Formula; Symmetry; Case; Method; Remark; Result
gold gallium antimonide (Au4Ga3Sb3); P3m1; -; r²SCAN; -; density of states within about 0.4 eV of the Fermi level 0.336 states/eV per atom
barium lanthanum tantalum oxide (Ba3LaTa2O9); P-3m1; point defect Sb_Ta, sublattice concentration 1/6; PBEsol; -; substitution energy 3.01 eV
WNbS3Se; Pm; atomically thin sheet, 1 monolayer; optB88-vdW; -; density of states within about 0.2 eV of the Fermi level 0.464 states/eV per atom
strontium zinc chloride (SrZnCl4); I4_1/a; (001)-oriented surface, film 14.3 angstroms in thickness; PBEsol; -; electron affinity 3.11 eV
CdCu2GeS2Te2; P1; -; r²SCAN; -; calculated band gap 0.41 eV
cesium gold bromide (Cs2AuBr7); I4/mmm; -; PBEsol; doubtful; hole mass (harmonic mean over directions) 0.393 m_e
CdAl4P4Se; R3m; neutral Al vacancy (site 4 of 4), 40-atom cell; HISS; -; calculated gap between filled and empty levels 0.000 eV
scandium gallium fluoride (ScGa2F9); P-3m1; -; PBEsol; -; "mean electronic relative permittivity 2.191; long-wavelength refractive index (mean over directions) 1.480; birefringence (extraordinary less ordinary index) 0.002"